First-principles data

compound  space group  case  theory  remark  result
tetragonal Mn2Ir4TlAl  P4/mmm  -  PET-OMat-S (machine-learned potential)  not the ground state  lowest optical phonon frequency at Γ (imaginary shown as negative) 81.01 cm^-1
monoclinic La4AlSiNO8  P21/c  -  r²SCAN  doubtful  directional harmonic mean hole mass ⟨1/m_h*⟩⁻¹ 3.487 m₀
orthorhombic AgBiF4  Pmn21  -  PET-MAD-S 1.6 (machine-learned potential)  -  Voigt–Reuss–Hill shear modulus 18.11 GPa; E_Hill 49.38 GPa; ν (Hill average) 0.363; polycrystalline P-wave velocity 3.319 km s⁻¹; v_t (polycrystal) 1.540 km s⁻¹; Debye temperature from elastic constants 213.1 K
orthorhombic HfZrO4 (HZO)  Cmmm  +2.25% [100]/[001] shear strain  GGA-PBEsol  doubtful  m_e* 0.83 m₀